{"compound": "α-cristobalite SiO2(101) surface with 4.9 single silanol groups per nm²", "system": "C atom (in C6H19BHfN3O2; bonded to 3 H and N; one of 6 alike) of the adsorbed product of the step B-O-H* + Hf(NMe2)4 → B-O-Hf(NMe2)3* + HNMe2 (earlier: BCl3 binds at O-H and loses Cl as HCl, then H2O replaces the grafted group's Cl with OH, releasing HCl (twice)), at a coverage of 0.61/nm²", "method": "r2SCAN ΔSCF on r2SCAN+rVV10 geometries", "remark": "not checked against measurements; the product may have lower forms", "C 1s XPS chemical shift vs. C bonded to 3 H and one N in gaseous tetrakis(dimethylamido)hafnium [eV]": -0.22, "C 1s BE shift due to initial-state effects, relative to C with bonds to 3 H and N in Hf(NMe2)4 vapor [eV]": 0.24, "final-state (FS) term of the C 1s CLS vs. C coordinated by 3 H and N in a free TDMAH molecule [eV]": -0.46}
{"compound": "non-crystalline InGaZnO4", "system": "In atom (neighbours O at 2.11, 2.14, 2.17, 2.20 and 2.26 Å; nearest metal In at 3.22 Å; 4.85 Å from the defect) at an O vacancy (charge +1; the missing O was bonded to 2 In, 1 Ga and 1 Zn; nearest metals Ga at 1.7 Å, In at 2.4 Å, Zn at 2.6 Å, In at 2.8 Å and Zn at 3.2 Å)", "method": "LAK on r2SCAN geometries", "remark": "a learned potential made the glass; this form is never the stable one in HSE06", "s-projected atomic spin population (PAW sphere) [electrons]": 0.003, "on-site p spin magnetisation within the PAW radius [electrons]": 0.001, "local d spin magnetization in the PAW sphere [electrons]": 0.000}
{"compound": "atomic H adsorbed on Ru(0001) precovered with 1.9 chd per nm²", "system": "1.59 nm² cell, chd: 1,3-cyclohexadiene", "method": "r2SCAN+rVV10//rev-vdW-DF2", "remark": "the same calculation in rev-vdW-DF2 missed its lab check on clean surfaces; the clean surface's cell may differ in width", "adsorption energy difference from the bare surface (positive if weaker) [eV]": 0.03}
{"compound": "Si(100)-(2×1):F with one F on each dimer atom", "system": "etch step (*Si)SiF3 + HF(g) → *SiH + SiF4(g) (HF breaking the last Si-Si back bond; once the site has reacted with 2 F2; Ge in place of one of the site's Si neighbours), surface unit cell of 1.18 nm²", "method": "ωB97M-V//r2SCAN+rVV10", "remark": "r2SCAN+rVV10 missed its lab check on barriers", "energy barrier from the adsorbed state [eV]": 1.60, "transition state energy with respect to the separated reactants [eV]": 1.27, "reverse activation energy from the adsorbed products [eV]": 2.99, "highest overall barrier between any state and a later state, with the desorption step counted [eV]": 1.60}
{"compound": "freestanding (011)-oriented monoclinic HfO2 (P21/c) thin film with a thickness of 8 cation layers", "system": "surface oxygen replaced by fluorine (2 F per O), 3 O exchanged per side per 37 Å²", "method": "r2SCAN+rVV10", "remark": "not checked against measurements", "mean bond length of F bound to 2 cations (inside the film) [Å]": 2.18, "mean Bader charge of F bound to 2 cations (inside the film) [e]": -0.80}
{"compound": "a single Ru adatom on two layers of pseudomorphic Ag on Mo(110)", "method": "r2SCAN+rVV10", "remark": "not checked against measurements; the added element's arrangement is assumed", "Ed (hopping, easiest direction) [eV]": 0.346, "surface exchange barrier [eV]": 0.736}